DFT results

Within DFT (r2SCAN), CaLa2Se4 (I-42d) (fixed CaLa2S4 cell) is found to have a mean nearest-neighbour (NN) spacing of 2.914 angstrom and an average Se-site bond length (9 nearest neighbors) of 3.115 angstrom.
Within DFT (PBEsol), 21R-SiC (R3m) (+1.5% uniaxial strain along [0001], other dimensions held) is found to have a mean nearest-neighbour (NN) spacing of 1.892 angstrom, a shortest C–neighbor distance in the first coordination shell of 1.891 angstrom and a distance from carbon to the furthest atom in its first coordination sphere of 1.916 angstrom.
Cd3HgTe4 (P3m1) (+1% biaxial strain in the (0001) plane, other dimensions held) was studied in DFT (PBEsol), where its mean nearest-neighbour (NN) spacing equals 2.833 angstrom, its shortest Te–neighbor distance in the first coordination shell equals 2.831 angstrom and its distance from tellurium to the furthest atom in its first coordination sphere equals 2.842 angstrom.
Zr2InB (P6_3/mmc) (fixed Zr2InC cell) was studied in DFT (r2SCAN), where its mean nearest-neighbour (NN) spacing equals 2.537 angstrom and its average B-site bond length (6 nearest neighbors) equals 2.338 angstrom.
Within DFT-LDA, a sheet of In3GaSe3S (-1.2% biaxial strain in its plane) is found to have a mean nearest-neighbour (NN) spacing of 2.489 angstrom, a thickness excluding van der Waals radii of 5.249 angstrom and a distance from sulfur to the furthest atom in its first coordination sphere of 2.511 angstrom.
Within DFT (PBE), FeCo2Ni (C2/m) (+3% [010] uniaxial strain, lateral dimensions fixed) is found to have a mean nearest-neighbour (NN) spacing of 2.497 angstrom, a shortest Ni–neighbor distance in the first coordination shell of 2.506 angstrom and a distance from nickel to the furthest atom in its first coordination sphere of 2.570 angstrom.
SnSSe (P3m1) (+1.6% (0001) biaxial strain, out-of-plane dimension fixed) was studied in PBE+D3(BJ), where its mean nearest-neighbour (NN) spacing equals 2.664 angstrom, its shortest Sn–neighbor distance in the first coordination shell equals 2.618 angstrom and its distance from tin to the furthest atom in its first coordination sphere equals 2.724 angstrom.
LaCrGe2 (Cmcm) (shear strain of +2.25% between the [100] and [001] directions) was studied in DFT (PBEsol), where its mean nearest-neighbour (NN) spacing equals 2.663 angstrom, its shortest Cr–neighbor distance in the first coordination shell equals 2.449 angstrom and its distance from chromium to the furthest atom in its first coordination sphere equals 2.479 angstrom.
Within DFT (PBEsol), Al2S3 (Cc) (fixed Ga2S3 cell) is found to have a mean nearest-neighbour (NN) spacing of 2.227 angstrom and an average Al-site bond length (4 nearest neighbors) of 2.272 angstrom.
Within PBE+D3(BJ), Hf3S4Se2 (P-3m1) (shear strain of +0.75% between the [0001] and [1-100] directions) is found to have a mean nearest-neighbour (NN) spacing of 2.583 angstrom, a shortest Se–neighbor distance in the first coordination shell of 2.653 angstrom and a distance from selenium to the furthest atom in its first coordination sphere of 2.654 angstrom.
HgZnNCl (P3m1) (fixed CdZnNCl cell) was studied in PBE+D3(BJ), where its mean nearest-neighbour (NN) spacing equals 2.118 angstrom and its average Hg-site bond length (3 nearest neighbors) equals 2.197 angstrom.
Within DFT (PBEsol), KSnAs (P63/mmc) (on the lattice of KZnAs) is found to have a mean nearest-neighbour (NN) spacing of 2.787 angstrom and an average Sn-site bond length (3 nearest neighbors) of 2.423 angstrom.